Compound	Symmetry	Case	observed	Functional	Remark	Result
TiCo4Au	F-43m	-	-	r2SCAN	doubtful	lattice constant a 6.729 Å
titanium nitride Ti6N5	#12	neutral vacancy on the N sublattice (site 2 of 3), N-rich environment, 33 atoms per supercell	-	PBEsol	-	formation energy 3.8 eV
TiNb3C2N2	#160	neutral vacancy on the Ti sublattice, 32 atoms per supercell, pure elements as reference	-	r2SCAN	-	formation energy 4.9 eV
La4ZnCd2HgSi4	C2	-	-	PET-MAD-S 1.6 (machine-learned potential)	-	bulk modulus 70 GPa
AgIn5S4Se4	P-42m	Zn substituting for In (next to 2 S and 2 Se), 1 in 10	-	B1WC	doubtful: the moment doesn't fit the electron count, so bands are partly filled on this k-mesh	computed widest gap near the Fermi level 0.464 eV; computed gap between filled and empty levels 0.000 eV; net spin moment of the cell 0.501 μB; largest spin moment on one atom 0.120 μB
ordered LaAs0.5Sb0.5	#123	-	-	PET-OMat-S (machine-learned potential)	-	volume 33 Å³/atom
CaRu2C2	I4/mmm	(100) surface, 3.8 Å film	-	PBEsol+DMFT	-	largest lasting moment of a d shell in the paramagnet 0.070 μB; largest instantaneous moment of a d shell 1.470 μB; mass enhancement of the quasiparticles 1.083
thallium bromide (TlBr)	#63	-	TlBr (CsCl type, Pm-3m): band gap 2.7 eV (approximate)	HSE06	-	computed band gap 2.7 eV